{"compound": "low-density a-InGaZnO4 model with ρ = 5.24 g·cm⁻³", "system": "O atom (bonded to 1 In and 3 Zn; 3.49 Å from the defect) at an O vacancy holding one H (charge -1; as H on metal; the missing O was bonded to 2 In and 2 Zn; nearest metals In at 1.5 Å, In at 2.1 Å, Zn at 2.5 Å, Zn at 2.6 Å and Ga at 3.9 Å)", "method": "r²SCAN", "remark": "such values missed their lab check; a learned potential made the glass; metals trap two of the electrons, and in HSE06 such forms are almost never as stable as charge +1", "quadrupole coupling C_Q of ¹⁷O [MHz]": 2.98, "field-gradient asymmetry η": 0.75}
{"compound": "[VOF2(H2O)3]⁺ dissolved in water", "system": "six-coordinate, distorted octahedral, singlet spin state", "method": "B3LYP-D4/C-PCM with no outer waters", "highest harmonic wavenumber [cm-1]": 3823}